First-principles data

Task: estimate the HSE06 on r²SCAN geometries result for an O atom (bonded to 2 In, 1 Ga and 1 Zn; 3.80 Å from the defect) at interstitial H (charge +1; as a hydroxyl; nearest metals Zn at 2.5 Å, In at 2.6 Å, Ga at 2.6 Å, Zn at 2.6 Å and Zn at 2.8 Å) in low-density a-InGaZnO<sub>4</sub> model with ρ = 4.75 g·cm⁻³ (remark: such values missed their lab check; a learned potential made the glass; includes a lasting rearrangement of the glass).
Answer: ¹⁷O C_Q 1.54 MHz

Q: What does LAK on r²SCAN geometries give for an O atom (bonded to 3 In; to 3 In and 1 Zn without the defect; 2.02 Å from the defect) at an O vacancy (charge +2; the missing O was bonded to 2 In and 2 Zn; nearest metals In at 2.0 Å, Zn at 2.4 Å, In at 2.5 Å, Zn at 3.2 Å and Zn at 3.3 Å) in a-In–Ga–Zn–O with cation ratio In:Ga:Zn = 1:1:2 (remark: such values missed their lab check; a learned potential made the glass; includes a lasting rearrangement of the glass)?
A: The ¹⁷O C_Q is 5.44 MHz.

Q: What does DFT (r2SCAN) give for an O atom (bonded to 2 Ga and 1 Zn; 2.82 Å from the defect) at an O vacancy holding one H (charge -1; as H on metal; the missing O was bonded to 3 Ga; nearest metals Ga at 1.8 Å, Ga at 2.4 Å, Ga at 2.5 Å, Ga at 2.6 Å and Zn at 3.0 Å) in amorphous gallium-zinc oxide (2:1 Ga:Zn) (remark: such values missed their lab check; a learned potential made the glass; metals trap two of the electrons, and in HSE06 such forms are almost never as stable as charge +1; the sign means little, as η is near 1)?
A: The ¹⁷O C_Q is 4.33 MHz and the quadrupolar asymmetry parameter η<sub>Q</sub> is 0.94.

Task: estimate the HSE06 on r²SCAN geometries result for an O atom (bonded to 2 Ga and 1 Zn; 3.64 Å from the defect) at an O vacancy (charge +2; the missing O was bonded to 2 In and 1 Zn; nearest metals In at 2.5 Å, In at 2.5 Å, Zn at 2.6 Å, Ga at 2.7 Å and Ga at 3.4 Å) in a-In–Ga–Zn–O with cation ratio In:Ga:Zn = 2:1:1 (remark: such values missed their lab check; a learned potential made the glass).
Answer: ¹⁷O C_Q 4.99 MHz

Q: What does LAK on r²SCAN geometries give for an O atom (bonded to 1 In, 1 Ga and 2 Zn; 3.17 Å from the defect) at an O vacancy holding one H (charge +1; as H on metal; the missing O was bonded to 1 In, 2 Ga and 1 Zn; nearest metals Zn at 1.9 Å, In at 2.0 Å, Ga at 2.4 Å, Ga at 2.9 Å and Ga at 3.2 Å) in a-In–Ga–Zn–O with cation ratio In:Ga:Zn = 1:2:1 (remark: such values missed their lab check; a learned potential made the glass; includes a lasting rearrangement of the glass)?
A: The ¹⁷O C_Q is 2.26 MHz.

Q: What does DFT (r2SCAN) give for an O atom (bonded to 2 In, 1 Ga and 1 Zn; to 1 In, 1 Ga and 2 Zn without the defect; 2.58 Å from the defect) at an O vacancy holding one H (charge +1; as H on metal; the missing O was bonded to 2 In and 2 Zn; nearest metals In at 1.9 Å, Zn at 1.9 Å, In at 2.4 Å, Zn at 2.4 Å and Zn at 3.7 Å) in a-In–Ga–Zn–O with cation ratio In:Ga:Zn = 2:1:3 (remark: such values missed their lab check; a learned potential made the glass; the sign means little, as η is near 1)?
A: The ¹⁷O C_Q is -3.58 MHz and the quadrupolar asymmetry parameter η<sub>Q</sub> is 1.

Q: What does HSE06 on r²SCAN geometries give for an O atom (bonded to 2 Ga and 1 Zn; 2.69 Å from the defect) at an O vacancy (charge +2; the missing O was bonded to 3 Ga; nearest metals Ga at 1.9 Å, Ga at 1.9 Å, Ga at 2.4 Å, Zn at 2.7 Å and Zn at 3.1 Å) in amorphous In-Ga-Zn oxide (In:Ga:Zn = 1:3:2) (remark: such values missed their lab check; a learned potential made the glass)?
A: The ¹⁷O C_Q is 6.34 MHz.

Task: estimate the DFT (r2SCAN) result for an O atom (bonded to 3 In; 3.03 Å from the defect) at interstitial H (charge +1; as a hydroxyl; nearest metals Ga at 2.4 Å, In at 2.7 Å, In at 2.7 Å, Ga at 2.9 Å and Ga at 3.1 Å) in a-In–Ga–Zn–O with cation ratio In:Ga:Zn = 4:1:1 (remark: such values missed their lab check; a learned potential made the glass).
Answer: ¹⁷O C_Q 4.74 MHz and quadrupolar asymmetry parameter η<sub>Q</sub> 0.52

Q: What does HSE06 on r²SCAN geometries give for an O atom (bonded to 4 In; 1.57 Å from the defect) at interstitial H (charge -1; as a hydroxyl; nearest metals In at 2.6 Å, In at 2.7 Å, In at 2.7 Å, In at 2.8 Å and In at 2.9 Å) in a-In–Ga–Zn–O with cation ratio In:Ga:Zn = 10:1:1 (remark: such values missed their lab check; a learned potential made the glass; it may ionize in a larger cell; metals trap two of the electrons, and in HSE06 such forms are almost never as stable as charge +1)?
A: The ¹⁷O C_Q is -2.82 MHz.

Q: What does HSE06 on r²SCAN geometries give for an O atom (bonded to 3 In and 1 Zn at 2.07 to 2.30 Å) in a-In–Ga–Zn–O with cation ratio In:Ga:Zn = 3:1:2 (non-defective cell, melt-quench realization 3) (remark: such values missed their lab check; a learned potential made the glass; the sign means little, as η is near 1)?
A: The ¹⁷O C_Q is -2.47 MHz.

Task: estimate the HSE06 on r²SCAN geometries result for an O atom (bonded to 2 In and 2 Zn at 1.95 to 2.51 Å) in amorphous In-Ga-Zn oxide (In:Ga:Zn = 2:1:2) (defect-free, quenched sample 3) (remark: such values missed their lab check; a learned potential made the glass).
Answer: ¹⁷O C_Q -3.86 MHz

Q: What does LAK on r²SCAN geometries give for an O atom (bonded to 3 Ga; 2.71 Å from the defect) at interstitial H (charge -1; as a hydroxyl; nearest metals Zn at 2.5 Å, Zn at 2.6 Å, Zn at 2.7 Å, Ga at 2.8 Å and Ga at 2.8 Å) in a-In–Ga–Zn–O with cation ratio In:Ga:Zn = 1:3:6 (remark: such values missed their lab check; a learned potential made the glass; metals trap two of the electrons, and in HSE06 such forms are almost never as stable as charge +1)?
A: The ¹⁷O C_Q is 5.50 MHz.

Task: estimate the DFT (r2SCAN) result for an O atom (bonded to 1 In and 2 Zn; to 1 In and 3 Zn without the defect; 3.18 Å from the defect) at an O vacancy (charge +2; the missing O was bonded to 1 In and 3 Zn; nearest metals Zn at 1.9 Å, In at 2.6 Å, Zn at 2.7 Å, Zn at 2.7 Å and Zn at 3.1 Å) in amorphous indium-zinc oxide (1:3 In:Zn) (remark: such values missed their lab check; a learned potential made the glass).
Answer: ¹⁷O C_Q -4.76 MHz and quadrupolar asymmetry parameter η<sub>Q</sub> 0.49

Task: estimate the HSE06 on r²SCAN geometries result for an O atom (bonded to 4 Zn; 2.84 Å from the defect) at interstitial H (charge +1; as a hydroxyl; nearest metals Zn at 2.3 Å, Zn at 2.4 Å, Zn at 2.5 Å, Zn at 2.7 Å and Zn at 3.0 Å) in amorphous gallium-zinc oxide (1:5 Ga:Zn) (remark: such values missed their lab check; a learned potential made the glass).
Answer: ¹⁷O C_Q -2.52 MHz

Task: estimate the HSE06 on r²SCAN geometries result for an O atom (bonded to 2 In and 1 Ga; 3.13 Å from the defect) at interstitial H (charge +1; as a hydroxyl; nearest metals Ga at 2.3 Å, In at 2.5 Å, In at 2.5 Å, Ga at 2.7 Å and Ga at 2.9 Å) in amorphous indium-gallium oxide (1:2 In:Ga) (remark: such values missed their lab check; a learned potential made the glass; the sign means little, as η is near 1).
Answer: ¹⁷O C_Q 5.11 MHz

Q: What does HSE06 on r²SCAN geometries give for an O atom (bonded to 4 Zn; 3.01 Å from the defect) at interstitial H (charge -1; as a hydroxyl; nearest metals In at 2.5 Å, Zn at 2.7 Å, Zn at 2.7 Å, Zn at 2.7 Å and Zn at 2.7 Å) in a-In–Ga–Zn–O with cation ratio In:Ga:Zn = 1:1:4 (remark: such values missed their lab check; a learned potential made the glass; metals trap two of the electrons, and in HSE06 such forms are almost never as stable as charge +1; includes a lasting rearrangement of the glass)?
A: The ¹⁷O C_Q is -2.42 MHz.

Task: estimate the HSE06 on r²SCAN geometries result for an O atom (bonded to 1 In and 2 Ga; to 2 In and 1 Ga without the defect; 1.73 Å from the defect) at interstitial H (charge -1; as a hydroxyl; nearest metals Ga at 2.4 Å, Zn at 2.6 Å, In at 2.7 Å, Ga at 2.8 Å and In at 2.9 Å) in a-In–Ga–Zn–O with cation ratio In:Ga:Zn = 3:2:1 (remark: such values missed their lab check; a learned potential made the glass; it may ionize in a larger cell; metals trap two of the electrons, and in HSE06 such forms are almost never as stable as charge +1).
Answer: ¹⁷O C_Q -3.08 MHz

Q: What does DFT (r2SCAN) give for an O atom (bonded to 1 In and 2 Ga; 2.54 Å from the defect) at an O vacancy holding one H (charge +1; as H on metal; the missing O was bonded to 1 In and 3 Ga; nearest metals Ga at 2.0 Å, In at 2.3 Å, Ga at 2.4 Å, Ga at 2.9 Å and In at 3.6 Å) in amorphous indium-gallium oxide (1:5 In:Ga) (remark: such values missed their lab check; a learned potential made the glass)?
A: The ¹⁷O C_Q is 4.55 MHz and the quadrupolar asymmetry parameter η<sub>Q</sub> is 0.18.

Q: What does r²SCAN with semicore states give for an O atom (bonded to 4 In at 2.12 to 2.26 Å) in amorphous In2O3 (defect-free, quenched sample 4) (remark: such values missed their lab check; a learned potential made the glass)?
A: The ¹⁷O C_Q is 1.50 MHz.

Q: What does LAK on r²SCAN geometries give for an O atom (bonded to 1 In and 2 Ga; 3.23 Å from the defect) at an O vacancy (charge 0; the missing O was bonded to 2 In and 1 Ga; nearest metals In at 1.8 Å, In at 2.3 Å, Ga at 3.0 Å, Ga at 3.1 Å and Ga at 3.3 Å) in amorphous In-Ga oxide (In:Ga = 1:1) (remark: such values missed their lab check; a learned potential made the glass; the sign means little, as η is near 1)?
A: The ¹⁷O C_Q is 4.28 MHz.

Q: What does DFT (r2SCAN) give for an O atom (bonded to 3 In and 1 Zn at 2.05 to 2.24 Å) in amorphous indium-zinc oxide (2:1 In:Zn) (non-defective cell, melt-quench realization 1) (remark: such values missed their lab check; a learned potential made the glass)?
A: The ¹⁷O C_Q is 3.14 MHz and the quadrupolar asymmetry parameter η<sub>Q</sub> is 0.84.

Q: What does HSE06 on r²SCAN geometries give for an O atom (bonded to 3 Ga at 1.86 to 1.97 Å) in amorphous form of Ga<sub>2</sub>O<sub>3</sub> (non-defective cell, melt-quench realization 3) (remark: such values missed their lab check; a learned potential made the glass)?
A: The ¹⁷O C_Q is 6.11 MHz.

Task: estimate the LAK on r²SCAN geometries result for an O atom (bonded to 2 In and 1 Zn; to 2 In and 2 Zn without the defect; 3.19 Å from the defect) at an O vacancy (charge +2; the missing O was bonded to 3 In and 1 Zn; nearest metals In at 2.3 Å, In at 2.3 Å, Zn at 2.6 Å, In at 2.6 Å and In at 3.7 Å) in amorphous In-Ga-Zn oxide (In:Ga:Zn = 5:1:3) (remark: such values missed their lab check; a learned potential made the glass; the sign means little, as η is near 1).
Answer: ¹⁷O C_Q -3.83 MHz

Q: What does LAK on r²SCAN geometries give for an O atom (bonded to 3 In and 1 Zn at 1.94 to 2.21 Å) in amorphous indium-zinc oxide (1:1 In:Zn) (non-defective cell, melt-quench realization 1) (remark: such values missed their lab check; a learned potential made the glass)?
A: The ¹⁷O C_Q is 1.41 MHz.